## rhombohedral ZnInGaO<sub>4</sub> in R3m, barium-for-indium substitution (Ba<sub>In</sub>)
r2SCAN results
Q<sub>Bader</sub>(Ba), q = +1: 1.54 e

## Si2CN4 in Aea2, Ba on Si's site
r2SCAN results
Q<sub>Bader</sub>(Ba), q = 0: 1.60 e
Q<sub>Bader</sub>(Ba), q = -1: 1.57 e
Q<sub>Bader</sub>(Ba), q = -2: 1.56 e

## Al7BN8 in Cm, Ba on B's site, an ordered alloy
r2SCAN results
remark: this charge state isn't settled
Q<sub>Bader</sub>(Ba), q = +2: 1.41 e
Q<sub>Bader</sub>(Ba), q = -1: 1.30 e